{"formula": "orthorhombic HfBiKS4", "sg": "Pmm2, #25", "xc": "r²SCAN+rVV10", "volume [Å³/atom]": 28.4}